First-principles data

Q: What does HSE06 hybrid DFT give for Fe on Ta's site in Ta3N5 (Cmcm) (on the 4c site with 6 N neighbours at a mean 2.08 Å) (remark: a charge may not be stable; less sure for a partly filled d or f shell; this method missed its lab check)?
A: The trap level Et − Ev (3-/2-) is 1.98 eV and the trap depth Ec − Et (3-/2-) is 0.30 eV.

Q: What does rev-vdW-DF2 give for N migration (inward) at RuAl(100) (Al termination) (9.8 N/nm² (7/cell), weakest-bound adatom, surface → subsurface (≤ 2.15 Å deep), most stable site of each, rest on the surface) (remark: not checked against measurements)?
A: The energy barrier for the entire pathway, neglecting zero-point vibrational energy is 3.11 eV, the shift in activation energy due to zero-point vibrations is -0.03 eV and the attempt frequency at 300 °C is 8.5e+12 s⁻¹.

Task: estimate the r2SCAN meta-GGA result for a Zn atom (bonded to 3 O; to 4 O without the defect; 3.17 Å from the defect) at an O vacancy holding two H (charge +2; as one H on metal and a hydroxyl; the missing O was bonded to 1 In and 3 Zn; nearest metals Zn at 1.9 Å, In at 1.9 Å, Zn at 2.0 Å, Zn at 3.1 Å and Zn at 3.2 Å) in low-density amorphous structure of InGaZnO4 at 4.75 grams per cubic centimetre (remark: such values missed their lab check; a learned potential made the glass).
Answer: nuclear quadrupole coupling constant C_Q of ⁶⁷Zn 46.5 MHz and quadrupole asymmetry parameter η 0.70

Q: What does PBE0-D3(BJ) give for the gas-phase reaction BCl2(OiPr) → BCl2 + OiPr (remark: not checked against measurements)?
A: The reaction enthalpy for bond cleavage at 298 K is 552.1 kJ/mol and the reaction entropy ΔSr (298 K, 1 bar) is 183 J/(mol K).

Task: estimate the r2SCAN meta-GGA result for an O atom (bonded to 2 In and 1 Ga; 3.95 Å from the defect) at an O vacancy holding one H (charge -1; as H on metal; the missing O was bonded to 1 In and 2 Ga; nearest metals Ga at 1.9 Å, Ga at 2.0 Å, In at 2.2 Å, In at 3.1 Å and Ga at 3.2 Å) in amorphous In-Ga oxide (In:Ga = 1:1) (remark: such values missed their lab check; a learned potential made the glass; it may ionize in a larger cell; metals trap two of the electrons, and in HSE06 such forms are almost never as stable as charge +1).
Answer: NQCC C_Q for ¹⁷O 5.04 MHz and quadrupole asymmetry parameter η 0.51

Task: estimate the HSE06 hybrid DFT result for wurtzite-structure GaN with 25% of its cation sites occupied by Sb (σ = 0, single SQS configuration, Ga36Sb12N48) (remark: not checked against measurements).
Answer: cell length a 3.319 Å and lattice constant c 5.292 Å

Task: estimate the r²SCAN+rVV10 result for tetrakis(dimethylamido)hafnium adsorbed on clean (001) surface of C54-TiSi2 (1.57 nm² of surface per supercell) (remark: the slab has a lower form).
Answer: shortest adsorbate–surface N–Ti distance (N of the adsorbate, Ti of the surface) 2.12 Å, shortest adsorbate–surface Hf–Si distance (Hf of the adsorbate, Si of the surface) 2.86 Å, adsorption-induced elongation of the molecule's longest-stretched Hf-N bond 15 % and net molecular charge in the adsorbed state (Bader partitioning) -0.24 e

Q: What does r²SCAN+rVV10//rev-vdW-DF2 give for *SiH3N(CH3)2 → *SiH2N(CH3)2 + *H on t-WSi2(112) (tetragonal phase, Si-terminated) (remark: the same calculation in rev-vdW-DF2 missed its lab check; the saddle has no imaginary mode on a rigid slab)?
A: The transition-state energy relative to the adsorbed reactant is 0.39 eV and the transition-state energy relative to the gas-phase reactant is -1.04 eV.

Q: What does r2SCAN meta-GGA give for an O atom (bonded to 4 Zn; 2.78 Å from the defect) at interstitial H (charge -1; as H on metal; nearest metals Zn at 1.7 Å, Zn at 1.7 Å, Zn at 2.8 Å, Ga at 2.8 Å and Zn at 3.1 Å) in amorphous Ga-Zn oxide (Ga:Zn = 1:2) (remark: not checked against measurements; a learned potential made the glass; usually not the lowest form at this charge; without the cell's charged background, about 0.2 eV higher per unit of positive charge; with the core hole its sign may differ)?
A: The initial-state chemical shift of the O 1s binding energy from its mean in the defect-free film is -0.17 eV and the ΔEB(O 1s, initial state) with respect to the same site in the defect-free cell is -0.10 eV.

Q: What does B2GP-PLYP-D3(BJ)//ωB97X-D3(BJ) give for the gas-phase ion-pair formation e⁻ + HiPr-amd → CH3CHNC(CH3)NHCH(CH3)2⁺ + CH3⁻ + e⁻ (parent molecule: N,N'-diisopropylacetamidine) (remark: not checked against measurements)?
A: The 0 K thermochemical threshold energy is 8.29 eV.

Q: What does r²SCAN molecular dynamics give for a struck C lattice atom in cubic carbon (C) (No. 227) (E_PKA = 32.6 eV, single run, coordination 4 C, 184-atom box, 0 K, recoil angle ≈3° to [100] and 52° to a PKA-to-neighbor bond vector, impact parameter b = 0.2 Å for C 3.5 Å ahead)?
A: The number of surviving C vacancies is 1, the final count of defect atoms (interstitials + shifted atoms + antisites) is 2, the number of atoms that replaced another atom of the same element is 0.00 and the final PKA displacement is 2.9 Å.

Q: What does PBE0-D3(BJ) give for the gas-phase reaction Hf(SiH3)(OMe)3 → Hf(SiH3)(OMe)2 + OMe?
A: The d(Hf-O) to the leaving ligand in the reactant is 1.901 Å, the summed Wiberg-Mayer bond order to the departing ligand is 1.04, the relaxed force constant of the bond that breaks is 425 N/m, the Bader charge of the leaving ligand in the reactant is -0.65 e and the electronic dissociation energy to unrelaxed fragments is 535 kJ/mol.

Task: estimate the binary-encounter-Bethe (BEB) theory on Hartree-Fock orbitals with an ωB97M-V threshold result for gaseous SnF(dmamp) (name: (1-dimethylamino-2-methyl-2-propoxo)fluorotin) (remark: not checked against measurements).
Answer: total electron-impact ionization cross section at 10 eV 0.267 Å², total electron-impact ionization cross section at 12 eV 0.802 Å², total electron-impact ionization cross section at 15 eV 2.31 Å², total electron-impact ionization cross section at 20 eV 6.78 Å², total electron-impact ionization cross section at 30 eV 14.1 Å² and total electron-impact ionization cross section at 50 eV 20.7 Å²

Task: estimate the harmonic transition-state theory on r²SCAN+rVV10//rev-vdW-DF2 result for the hexagonal MoSi2(10-11) surface reaction H2O(ad) + I(ad) → HI(ad) + OH(ad) (Si termination) (remark: the same calculation in rev-vdW-DF2 missed its lab check on barriers; the surface itself rearranges).
Answer: log10 of the forward rate constant in site⁻¹ s⁻¹ at 200 °C and unit coverages 4.8, log10 of the forward rate constant in site⁻¹ s⁻¹ at 300 °C and unit coverages 6.1 and log10 of the forward rate constant in site⁻¹ s⁻¹ at 400 °C and unit coverages 7.0

Q: What does harmonic transition-state theory on optB88-vdW//rev-vdW-DF2 give for Mo–CH3NCH2 bond cleavage in adsorbed Mo(CH3NCH2), giving Mo* + CH3NCH2*, on Mo(111) (remark: the same calculation in rev-vdW-DF2 missed its lab check on barriers)?
A: The log10 of the forward rate constant in s⁻¹ at 200 °C is 6.5, the log10 of the forward rate constant in s⁻¹ at 300 °C is 7.7, the log10 of the forward rate constant in s⁻¹ at 400 °C is 8.5 and the 300 °C reverse rate constant per site at unit coverages, log10(k/s⁻¹) is 7.0.

Q: What does a mean-field microkinetic model on rev-vdW-DF2 (worse than guessing on published processes) give for thermal ALD of Al3Ta on Al-terminated Al3Ta(110) using TaI5 followed by Al(N(CH3)2)3 and then H2 (doses: 10 Pa for 2 s then 100 Pa for 10 s then 100 Pa for 10 s, with 5 s purges) (remark: this model missed its lab check; growth from the precursor alone may be false; some by-products' volatility is assumed; saturation is unsure, as dense layers rebuild the surface; no growth of Al3Ta, with solid TaC favoured; that may be false, as this functional puts deposition too far uphill; not yet steady)?
A: The net Al growth per cycle at 100 °C is -0.0053 atoms/nm², the net Ta growth per cycle at 100 °C is 0.00 atoms/nm², the net Al growth per cycle at 200 °C is 0.00 atoms/nm² and the net Ta growth per cycle at 200 °C is 0.00 atoms/nm².

Task: estimate the harmonic transition-state theory on optB88-vdW//rev-vdW-DF2 result for the reaction Al(N(CH3)2)(acac)* → Al(acac)* + N(CH3)2* on Al-terminated θ-CuAl2(001) (acac: acetylacetonate) (remark: the same calculation in rev-vdW-DF2 missed its lab check on barriers).
Answer: log10 of the forward rate constant in s⁻¹ at 200 °C 0.8, log10 of the forward rate constant in s⁻¹ at 300 °C 3.0 and log10 of the forward rate constant in s⁻¹ at 400 °C 4.5

Task: estimate the BEEF-vdW on rescaled rev-vdW-DF2 geometries result for Br-doped Ta(110) (one substitutional dopant, site 4.6 Å below the surface) (remark: the same calculation in rev-vdW-DF2 missed its lab check on pure metals).
Answer: ΔE for host + HBr(g) → host with Br replacing one Ta + ½ H2(g) + Ta(s) 2.60 eV

Task: estimate the r2SCAN meta-GGA result for near-interfacial oxygen vacancy in the Si4O5N2/Si(001) system (distance to interface 2 = 0.4 Å, in a-Si4O5N2, Si coordination number 2) (remark: one site in one model; shallow levels aren't counted).
Answer: single stable charge state over the full range of EF in the Si gap 0.00 e

Q: What does r²SCAN+rVV10 give for the etch step *WOCl + *Cl → WOCl2(g) (the W is an adatom, and takes Cl from the terrace) on Cl-covered W(110) (0.9 Cl atoms per nm² on the terrace) (periodic surface cell, 1.13 nm² in area) (remark: the open-shell product is less sure)?
A: The zero-point energy correction to the reaction energy, products separated is -0.04 eV.

Task: estimate the transition-state theory on optB88-vdW//r²SCAN+rVV10 result for the reaction HfCp(NMe2)3 → C11H22HfN3* + H* (by C-H scission; HfCp(NMe2)3 = (cyclopentadienyl)tris(dimethylamido)hafnium) at a full inhibitor layer of hexanethiol (bound by HexSH → C6H13S* + ½ H2; 5.7 per nm²) on bare Ru(0001) (1.57 nm² cell, gas at 10 Pa) (remark: not checked against measurements; from a constrained structure, not a true saddle; the final products' energy is unknown; the inhibitors move aside, over an unknown barrier; with estimated vibrations).
Answer: log10(r_net / s⁻¹) per site at 150 °C, competing reactions neglected -94.4, log10(r_net / s⁻¹) per site at 250 °C, competing reactions neglected -77.7 and log10(r_net / s⁻¹) per site at 350 °C, competing reactions neglected -66.3

Q: What does HSE06 ΔSCF on r²SCAN+rVV10 geometries give for a surface Si atom (bonded to 3 Si, and to S of the adsorbate; 0.4 Å below the adsorbate-free surface's top heavy atom) beside intact adsorbed COS on clean Si(100)-p(2×2) surface with asymmetric dimers (surface concentration Γ = 0.85 nm⁻²) (remark: its lab check passed, but had no case like this; partly dissociated, with a bond stretched by over 18%)?
A: The EB(Si 2p3/2) (adsorbate-free surface E_vac = 0, calibrated to one experimental line) is 104.51 eV and the EB(Si 2p3/2) − EB(substrate Si 2p3/2) is 0.22 eV.

Task: estimate the r²SCAN + spin-orbit coupling + Boltzmann transport with a constant mean free path result for orthorhombic K2Au3 (No. 71) (crystal structure from r²SCAN, cell edges a, b, c in order of increasing length) (remark: not checked against measurements).
Answer: orbital contribution to the transverse MR ratio (3-axis avg., B·λ = 100 T·nm) 0.97 %, orbital contribution to the transverse MR ratio (3-axis avg., B·λ = 1000 T·nm) 26 %, longitudinal orbital MR (three-axis average, field × mean free path = 100 T nm) 0.36 % and longitudinal orbital MR (three-axis average, field × mean free path = 1000 T nm) 8.2 %

Task: estimate the harmonic transition-state theory on rev-vdW-DF2 result for N2H4* dissociation to 2 NH2* on Ir(111) pre-covered with 13.6 F atoms/nm² (slab area 1.03 × 10⁻¹⁴ cm² per cell) (remark: this method missed its lab check on clean surfaces' barriers; any barrier to entering the layer is left out; no saddle, and the path may rise further).
Answer: log10 γ (reaction probability per gas-phase collision with the surface, no blocking by the layer, 300 °C) 0.0

Task: estimate the DD-RSH-CAM result for interstitial Cu in ceria (CeO2) (Fm-3m) (remark: a lower state may be missing; a further charge may be stable; this method missed its lab check).
Answer: lowest charge state that is stable 0.00 e

Q: What does HSE06 hybrid DFT give for YCoGe2 (Cmcm) (r2SCAN structure, axes c < a < b)?
A: The ballistic-limit conductance per cross-sectional area, current crossing the (001) plane is 0.704 ×10¹⁵ S/m², the ballistic-limit conductance per cross-sectional area, current crossing the (100) plane is 0.592 ×10¹⁵ S/m², the ballistic-limit conductance per cross-sectional area, current crossing the (010) plane is 0.292 ×10¹⁵ S/m², the ballistic-limit conductance per cross-sectional area, current crossing the (110) plane is 0.582 ×10¹⁵ S/m², the ballistic-limit conductance per cross-sectional area, current crossing the (101) plane is 0.647 ×10¹⁵ S/m² and the ballistic-limit conductance per cross-sectional area, current crossing the (011) plane is 0.687 ×10¹⁵ S/m².

Q: What does ωB97X-D3(BJ) give for the homogeneous gas reaction in which RhCl(PF3) oxidatively adds N2H4 to afford Rh(NH2)2Cl(PF3)?
A: The Δ‡S at 298 K and 1 bar (triplet path, vs. separated reactants) is -159.0 J/(mol K) and the zero-point vibrational energy (ZPVE) contribution to the enthalpy of activation from the isolated reactants on the triplet surface is -4.0 kJ/mol.

Q: What does PBEsol ΔSCF on r²SCAN+rVV10 geometries give for an O atom (bonded to S) of intact adsorbed MeSO3H on dried a-SiO2 slab with a free OH coverage of 1.4 nm⁻² and strained Si exposed at the surface (surface concentration Γ = 0.69 nm⁻²) (remark: its lab check passed, but had no case like this; one small patch, and a learned potential made the glass; the surface is metastable, as it has a lower form; at best metastable, as a reacted form is lower)?
A: The EB(O 1s) (adsorbate-free surface E_vac = 0, calibrated to one experimental line) is 539.00 eV and the EB(O 1s) − EB(substrate O 1s) is 0.82 eV.

Q: What does ωB97M-V/SMD//B3LYP-D4 with no outer waters give for Hg(C2H5NO2)(OH)⁺ (aq) (distorted T-shaped, singlet, ligand bound by 1 amine N and 1 carboxyl O, protonated at carboxyl O; ligand, in any protonation state: glycinate)?
A: The highest occupied orbital eigenvalue εH is -11.094 eV, the lowest unoccupied MO energy (orbital may be spatially diffuse) is 0.189 eV, the solvation free energy (continuum model) is -341.2 kJ/mol and the dipole moment μ about the centre of mass is 11.24 D.

Task: estimate the DFT-LDA result for anatase TiO2 with 3 Te for Ti in 8 formula units (one quasi-random cell, stress-free, space group P1, the ideal anatase cell's axes a ≤ b) (remark: not checked against measurements; the anatase cell is partly reconstructed; includes local shifts around the defects).
Answer: average a-axis polar displacement of titanium atoms 0.035 Å, average polar displacement of Ti along b 0.021 Å and average polar displacement of Ti along c 0.016 Å

Task: estimate the r²SCAN-D4/SMD//B3LYP-D4 with no outer waters result for the aqueous conversion of [B(C2O4)(OH)(H2O)] (tetrahedral, singlet, ligand bound by 2 carboxyl O) to [B(C2HO4)(OH)2(H2O)] (tetrahedral, singlet, ligand bound by 1 carboxyl O, protonated at carboxyl O) (balanced by liquid water; ligand, in any protonation state: oxalate) (remark: not checked against measurements).
Answer: standard-state Gibbs free energy change (25 °C) 28.3 kJ/mol

Task: estimate the DD-PBE0 on HSE06 geometries result for the Ge_Al–V_O pair in α-aluminum oxide (No. 167) (charge -2, spin 1/2, about C1 symmetry, nucleus: O with 3 Al at 1.76 to 1.83 Å, 2.64 Å from the atom with the most spin).
Answer: isotropic hyperfine parameter a for ¹⁷O -56.9 MHz, axial component of the ¹⁷O hyperfine tensor, (A∥ − A_iso)/2 -7.94 MHz, ¹⁷O nuclear quadrupole coupling e²Qq/h 2.88 MHz and integrated spin magnetization in the atom's Voronoi volume 0.063 electrons